Calculated properties

ordered Mg0.5Hg0.5O (001) in C2/c (5.3 Å thin film) was studied in PBEsol, where its specific surface energy equals 0.38 J/m².

Within BEEF-vdW, a nanosheet of NbV3Te8 in R-3m (thickness 1 layer) (remark: doubtful: the cells may differ in a second way, such as a distortion that only some of them made, so their differences needn't come from the stated change) is found to have a workfunction of 4.89 eV.

Y on the La site (Y_{La}) in LaRuFeSi2 in I-4m2 (site fraction 1/5) was studied in rSCAN, where its average DOS within approximately ±0.4 eV of the Fermi level equals 0.634 states/eV per atom.

Hf on the vanadium site (Hf_{V}) in VW2B2 in P4/mbm (site fraction 1/6) was studied in SOGGA11 (remark: doubtful: it includes the strain energy of another functional's geometry), where its ΔE_sub equals 1.22 eV.

A nanosheet of YInI6 in C2 (3 layers thick) was studied in optB86b-vdW, where its VBM depth below vacuum equals 6.52 eV.

Within PBEsol, ordered W0.5Mo0.5Pt in P4/mmm is found to have an average DOS within approximately ±0.4 eV of the Fermi level of 0.792 states/eV per atom.

Within PBEsol, Y on the La site (Y_{La}) (next to 4 Fe and 10 Sn) in La3Fe2Sn7 in P2/m (site fraction 1/6) (remark: doubtful) is found to have a cell spin magnetic moment of 3.524 μB and a largest atomic spin magnetic moment of 0.958 μB.

RhPtAl2 in P4/mmm was studied in LDA (remark: doubtful: the cell and its end members may not have kept one structure), where its RhAl–PtAl mixing energy (Pm-3m endmembers as reference) equals -5.894 meV atom⁻¹.

Within PBEsol, the (11-20) surface of TaCrGaC in P-3m1 (4.5 Å film) is found to have a workfunction of 3.97 eV.

Within TM, Pd8Sn (110) in I4/mmm (5.9 Å thin film) is found to have a workfunction of 4.96 eV.

Within r²SCAN, a (11-20) film of Zr4CSb2As (about 7 Å thick, with Bi for the outermost Sb) is found to have a workfunction of 4.07 eV.

Ca8Ga2Si in C2/m was studied in r²SCAN, where its average DOS within approximately ±0.4 eV of the Fermi level equals 0.523 states/eV per atom.

Within optPBE-vdW, Mg substituting for Ti in ZrTiTe4 in P2/m (1 in 4) is found to have an average DOS within approximately ±0.4 eV of the Fermi level of 0.381 states/eV per atom.

Si on the Ge site (Si_{Ge}) in Ti5Ge3 in P6_3/mcm (site fraction 1/12) was studied in HSE06, where its average DOS within approximately ±0.4 eV of the Fermi level equals 0.431 states/eV per atom.

Within rev-vdW-DF2, Zr on the Ca site (Zr_{Ca}) in CaYAuSn in F-43m (with 12.5% zirconium) is found to have an average DOS within approximately ±0.4 eV of the Fermi level of 0.461 states/eV per atom.

K on the Sr site (K_{Sr}) (8-fold site) in monoclinic strontium orthosilicate (site fraction 1/8) was studied in TM (remark: doubtful: it includes the strain energy of another functional's geometry), where its ΔE_sub equals 4.83 eV.

Within PBEsol, Ta5Rh4Pd (110) in P4/mmm (8.0 Å thin film) is found to have an average DOS within approximately ±0.2 eV of the Fermi level of 1.011 states/eV per atom.

Within PBEsol, Y4ScAu5 in P4/mmm (remark: without LO-TO splitting) is found to have a highest optical phonon frequency at Γ of 219 cm⁻¹.

The (110) surface of In3Se2S2 in C2/m (11.1 Å film) was studied in PBEsol, where its workfunction equals 5.04 eV.

Within r²SCAN, P substituting for O (site 1 of 4) in PbB4O7 in Pmn21 (1 in 28) is found to have a ΔE_sub of 7.44 eV.

Ni substituting for Co in Mn2CoB2 in Cmmm (1 in 6) was studied in r²SCAN, where its ΔE_sub equals 0.31 eV.

Within r2SCAN+rVV10, W on the In site (W_{In}) in alpha-copper indium diselenide (site fraction 1/10) is found to have a ΔE_sub of 3.33 eV.

Within PBEsol, Re on the Al site (Re_{Al}) in V3Al in Pm-3n (site fraction 1/8) is found to have an average DOS within approximately ±0.4 eV of the Fermi level of 1.325 states/eV per atom.

A neutral Y vacancy in MgYAu2 in P4/mmm (32-atom cell) was studied in HSE12, where its average DOS within approximately ±0.4 eV of the Fermi level equals 0.354 states/eV per atom.

V4Mo (0001) in R-3m (4.3 Å thin film) was studied in vdW-DF2, where its average DOS within approximately ±0.2 eV of the Fermi level equals 1.110 states/eV per atom.

Within r2SCAN+D3(BJ), Sc2SbAsS6 in Pm is found to have an electron effective mass of 0.73 mₑ.

The (100) surface of HfFeP in Pnma (6.2 Å film) was studied in PBEsol, where its specific surface energy equals 2.68 J/m².

Within r²SCAN, Hf4Fe (100) in I4/m (11.5 Å thin film) is found to have a workfunction of 3.65 eV.

Within rev-vdW-DF2, PtCu2Al (100) in I-4m2 (7.5 Å thin film) is found to have an average DOS within approximately ±0.2 eV of the Fermi level of 0.371 states/eV per atom.

Au on the Pd site (Au_{Pd}) (site 3 of 3) in Pd5In6 in C2/m (site fraction 1/15) was studied in SG4, where its average DOS within approximately ±0.4 eV of the Fermi level equals 0.337 states/eV per atom.

Cu on the Cd site (Cu_{Cd}) in CdGe2O5 in P-1 (site fraction 1/4) was studied in PBEsol, where its ΔE_sub equals 1.95 eV.

Within r²SCAN, a neutral interstitial He atom (He_{i}) in Fe2AlGe in Pm-3m (32-atom supercell) is found to have an average DOS within approximately ±0.4 eV of the Fermi level of 0.705 states/eV per atom.